Simulation summary

compound, system, theory, remark, energy relative to the bulk wurtzite (P63mc) phase and free H2O at 0 K [meV per cation], energy of the crystal that it was cut from relative to the bulk wurtzite (P63mc) phase [meV per cation]
10-cation-layer free-standing (110) slab of NaCl-type AlN (Fm-3m), "2×2 surface unit cell, area 46 Å², H2O adsorbed on both sides, 5 on each", PBEsol on r²SCAN+rVV10 geometries, not checked against measurements, -144.0, 207.2